According to PBE0-D3(BJ)//ωB97X-D3(BJ), the reactant complex of the gas-phase reaction MoH2Cp2 + Si(NH2)3 → MoHCp2 + SiH(NH2)3 (doublet; second reactant: a molecular model of a K centre, which is a threefold Si with an unpaired electron; surface modeled: silicon nitride) (remark: not checked against measurements) has an enthalpy at 298 K relative to the separated reactants of -106.9 kJ/mol.
At the LAK level, the Hf-Au compound HfAu (space group P4/nmm) (DFT-r2SCAN optimised crystal structure) shows a mean Fermi velocity of 6.27 ×10⁵ m/s.
According to LAK on r2SCAN geometries, an O atom (bonded to 1 Ga and 2 Zn; 3.27 Å from the defect) at interstitial H (charge +1; as a hydroxyl; nearest metals Ga at 2.4 Å, Zn at 2.7 Å, Zn at 2.9 Å, Zn at 2.9 Å and Ga at 3.1 Å) in low-density non-crystalline InGaZnO₄ (mass density 5.24 g/cm³) (remark: such values missed their lab check; a learned potential made the glass) has a quadrupole coupling C_Q of ¹⁷O of 4.73 MHz.
According to r2SCAN ΔSCF on r2SCAN+rVV10 geometries, a surface Hf atom (bonded to 6 O, and to O of the adsorbate; 2.0 Å below the adsorbate-free surface's top heavy atom) beside intact adsorbed acetone on surface-hydroxylated m-HfO₂(1̄11) (2.3 OH_t and 2.3 OH_br per nm²) (areal coverage of 0.76 per square nanometer) (remark: its lab check passed, but had no case like this; its calibration, in a metal, may not carry over; a bond of the surface opens; less sure for a transition metal in a compound) has a core-level Hf 4f7/2 binding energy (from the vacuum level of the adsorbate-free surface, calibrated to one measured line) of 21.30 eV.